DFT results

| Compound | Space group | Functional | Remark | E_f [eV/atom] |
|---|---|---|---|---|
| Cr4Sn | I4/m | LAK | doubtful: it includes the strain energy of another functional's geometry | 0.71 |
| C2H6Zn | P21/c | r²SCAN+rVV10 | - | -0.07 |